DFT results

* SnSe2 in Fd-3m, (0 0 1)-oriented surface, 11.1 Å film: DFT (r2SCAN) ionization potential (IP) 5.92 eV
* Sc3In2GaN6 in R3: DFT-PBEsol mean atomic volume 14.2 A^3/atom
* Ag3Cd in P63/mmc, (0001)-oriented surface, 7.1 Å film: DFT-PBE electronic DOS in a window of about ±0.2 eV centered on the Fermi energy 0.315 states/eV per atom
* zinc blende HfC, neutral interstitial Cu atom, 32-atom cell, Hf-rich: vdW-DF-cx (remark: doubtful: it includes the strain energy of another functional's geometry) ΔE_f -0.56 eV